Calculated properties

HSE06@PBE predicts that a (100) slab of β-gallium oxide (film 5.9 angstroms in thickness) has a calculated minimum vertical band gap of 4.154 eV. When bulk Ga2O3 (β, C2/m) is measured, the smallest direct gap is 4.9 eV (ARPES).
r2SCAN gives a (100) slab of ferroelectric orthorhombic hafnium oxide (film 7.8 angstroms in thickness) a mean nearest-neighbor separation of 1.987 angstrom, an extent of the slab's atomic coordinates along the surface normal of 7.308 angstrom and a shortest interatomic distance d_min of 1.954 angstrom.
PBE predicts that the (010) surface of TaNbAsP (Imm2) (5.1 Å film) has a surface energy per unit area of 2.52 J/m2.
PBEsol gives a (110) slab of ordered In0.5Al0.5N (I-42d, No. 122) (film 5.0 angstroms in thickness) a CBM depth below vacuum of 4.38 eV.